Computed values

transition-state theory on r²SCAN+rVV10 run on Pt_1 on Mg(0001) (remark: this method missed its lab check on barriers; the search for paths was incomplete; the adatom is metastable, as it's lower once it enters or rearranges the surface; a saddle lies slightly off the traced path; the prefactor is assumed, and may be tenfold off) finished: rate per path of exchange with a surface atom (25 °C) = 6.1e+08 s⁻¹, rate per path of exchange with a surface atom (100 °C) = 4.9e+09 s⁻¹, rate per path of exchange with a surface atom (250 °C) = 5.7e+10 s⁻¹, rate per path of exchange with a surface atom (400 °C) = 2.4e+11 s⁻¹
transition-state theory on r²SCAN+rVV10 run on individual Mn adatom on Cu(110) at +1.5% (tensile) in-plane biaxial strain (remark: not checked against measurements; the prefactor is assumed, and may be tenfold off) finished: rate per path of exchange with a surface atom (25 °C) = 9.1e+07 s⁻¹, rate per path of exchange with a surface atom (100 °C) = 6.7e+08 s⁻¹, rate per path of exchange with a surface atom (250 °C) = 6.5e+09 s⁻¹, rate per path of exchange with a surface atom (400 °C) = 2.3e+10 s⁻¹
transition-state theory on PBEsol with r²SCAN+rVV10's prefactor run on individual Cu adatom on Al(111) at +3% (tensile) in-plane biaxial strain (remark: not checked against measurements; the prefactor is assumed, and may be tenfold off) finished: rate per path of exchange with a surface atom (25 °C) = 8.5e+09 s⁻¹, rate per path of exchange with a surface atom (100 °C) = 2.7e+10 s⁻¹, rate per path of exchange with a surface atom (250 °C) = 1e+11 s⁻¹
transition-state theory on RPBE with r²SCAN+rVV10's prefactor run on Os_1 on Pt(100) (remark: the same calculation in r2SCAN+rVV10 missed its lab check on barriers; the adatom is metastable, as it's lower once it enters or rearranges the surface; the prefactor is assumed, and may be tenfold off; only a scale, as the barrier is under 3 kT) finished: rate per path of exchange with a surface atom (25 °C) = 2.1e+11 s⁻¹, rate per path of exchange with a surface atom (100 °C) = 3.5e+11 s⁻¹, rate per path of exchange with a surface atom (250 °C) = 6.2e+11 s⁻¹, rate per path of exchange with a surface atom (400 °C) = 8.6e+11 s⁻¹